DFT results

crystal; system; theory; remark; thermodynamic threshold energy at 0 K [eV]
dissociative attachment process e + IrF3Cl → F + IrF2Cl⁻ in the gas phase; -; PBE0-D3(BJ)//ωB97X-D3(BJ); "not checked against measurements; a ground state's spin is unsure"; 0.51
reaction AsH2(CH=CH2)(g) + e⁻ → AsH2⁻(g) + C2H3(g); -; ωB97M-V//ωB97X-D3(BJ); not checked against measurements; 1.84
reaction MoCl2(NH2)(g) + e⁻ → MoCl(NH2)⁺(g) + Cl⁻(g) + e⁻; -; B2GP-PLYP-D3(BJ)//ωB97X-D3(BJ); not checked against measurements; 8.36
gas-phase dissociative ionization e⁻ + Sn(allyl)Me3 → Sn(allyl)Me2 + CH3⁺ + 2 e⁻; -; r²SCAN-D4//ωB97X-D3(BJ); not checked against measurements; 12.77
the gas-phase dissociative ionization e⁻ + TaCl4(OCH2CF3) → TaCl4 + OCH2CF3⁺ (rearranged) + 2 e⁻; -; ωB97M-V//ωB97X-D3(BJ); not checked against measurements; 11.71
gas-phase ion-pair formation e⁻ + AuMe(CO) → Au(CO)⁺ + CH3⁻ + e⁻; -; ωB97M-V//ωB97X-D3(BJ); not checked against measurements; 10.77
gas-phase dissociative electron attachment e⁻ + Ti(NEtMe)2 → Ti(NEtMe) + NEtMe⁻; -; PBE0-D3(BJ)//ωB97X-D3(BJ); "not checked against measurements; a ground state's spin is unsure"; 2.96
gas-phase EI fragmentation GeH2(NH3) + e⁻ → [GeH(NH3)]⁺ + H + 2e⁻; -; B2GP-PLYP-D3(BJ)//ωB97X-D3(BJ); not checked against measurements; 9.21
e + CrI → Cr+ + I- + e (ion-pair production, gas phase); -; B2GP-PLYP-D3(BJ)//ωB97X-D3(BJ); not checked against measurements; 6.57
the gas-phase dissociative ionization e⁻ + SiMe2F2 → SiMeF2⁺ + CH3 + 2 e⁻; -; r²SCAN-D4//ωB97X-D3(BJ); not checked against measurements; 11.65
reaction FeOBr(g) + e⁻ → FeO⁺(g) + Br⁻(g) + e⁻; -; ωB97M-V//ωB97X-D3(BJ); not checked against measurements; 8.73
reaction WH2F(g) + e⁻ → WHF⁺(g) + H⁻(g) + e⁻; -; PBE0-D3(BJ)//ωB97X-D3(BJ); not checked against measurements; 10.71
the gas-phase dissociative ionization e⁻ + C2H5F → CH3CHF⁺ + H + 2 e⁻; parent molecule: fluoroethane; PBE0-D3(BJ)//ωB97X-D3(BJ); -; 11.92
reaction SiOBr2(g) + e⁻ → SiOBr⁺(g) + Br⁻(g) + e⁻; -; r²SCAN-D4//ωB97X-D3(BJ); not checked against measurements; 9.36
gas-phase EI fragmentation InCl(NH3) + e⁻ → [In(NH3)]⁺ + Cl + 2e⁻; -; CCSD(T)//ωB97X-D3(BJ); not checked against measurements; 9.44
gas-phase dissociative ionization e⁻ + SbCl2(NMe2) → SbCl2 + NMe2⁺ + 2 e⁻; -; r²SCAN-D4//ωB97X-D3(BJ); "not checked against measurements; a ground state's spin is unsure; the ion is taken intact, though it has a lower isomer"; 10.79
dissociative (e,2e) reaction of gas-phase SiHFClBr leading to neutral SiHClBr and the F⁺ ion; -; CCSD(T)//ωB97X-D3(BJ); not checked against measurements; 23.95
gas-phase ion-pair formation e⁻ + Zr(MeCp)(OMe) → Zr(OMe)⁺ + MeCp⁻ + e⁻; -; B2GP-PLYP-D3(BJ)//ωB97X-D3(BJ); not checked against measurements; 8.84
the gas-phase ion-pair formation e⁻ + MoOCl(OMe) → MoCl(OMe)⁺ + O⁻ + e⁻; -; CCSD(T)//ωB97X-D3(BJ); "not checked against measurements; some of this molecule's thresholds have a large triples correction"; 12.80
the gas-phase dissociative ionization e⁻ + ZrCp(OH) → Zr(OH) + Cp⁺ + 2 e⁻; -; CCSD(T)//ωB97X-D3(BJ); not checked against measurements; 12.93
the gas-phase dissociative electron attachment e⁻ + CHF2OCH3 → CHF2 + OCH3⁻; parent molecule: difluoromethyl methyl ether; PBE0-D3(BJ)//ωB97X-D3(BJ); not checked against measurements; 2.69
gas-phase dissociative electron attachment e⁻ + GeCl(OMe) → GeCl⁻ + OCH3; -; r²SCAN-D4//ωB97X-D3(BJ); not checked against measurements; 2.37
gas-phase ion-pair formation e⁻ + iBu → C3H6⁺ + CH3⁻ + e⁻; parent molecule: isobutyl radical; PBE0-D3(BJ)//ωB97X-D3(BJ); not checked against measurements; 10.50
the gas-phase dissociative electron attachment e⁻ + HfCp(OMe)2 → HfCp(OMe) + OCH3⁻; -; ωB97M-V//ωB97X-D3(BJ); "not checked against measurements; spin-contaminated"; 3.44